DFT results

At the HSE06-D3(BJ)//r2SCAN+rVV10 level, the reaction Si2H6(g) → Si2H5* + H* (dissociative adsorption) at two neighbouring rebonded atoms at a step's foot (bare Si and bare Si) on 2×1-reconstructed Si(001) with rebonded SB steps, otherwise H-terminated (4.73 nm² surface cell) (remark: not checked against measurements) shows an E$_{ads}$ of the unreacted molecule (negative = bound) of -0.61 eV and a product energy referenced to the separated reactants of -2.80 eV.